Simulation summary

Task: estimate the r2SCAN result for Ag5Zn (R32, no. 155).
Answer: CIELAB lightness 96, color coordinate a* -2, b* value 5 and chroma C* 5